formula & system & method & remark & result \\
\hline
C–O cleavage step CO(ad) → C(ad) + O(ad) on Ru(10$\bar{1}$5) initially covered with 14.8 × 10¹⁴ O atoms per cm² & in-plane cell area 1.35 nm² & RPBE//rev-vdW-DF2 & the barrier may be too high, as the path starts above the reactants' lowest state; the surface itself rearranges; the layer rearranges into a higher form than its reference, and a lower one may exist; the search may have missed a lower arrangement of the layer & forward activation barrier from the adsorbed reactant 3.49 eV; energy of the activated complex relative to the reactant in the gas phase 2.90 eV; change in transition-state energy from the clean surface, with both energies relative to the gas 3.39 eV \\
the reaction CH2CHCCH* → CH2CHCC* + H* on Mo(110) & - & optB88-vdW//rev-vdW-DF2 & the same calculation in rev-vdW-DF2 missed its lab check & forward activation barrier from the adsorbed reactant 1.18 eV; energy of the activated complex relative to the reactant in the gas phase -3.46 eV \\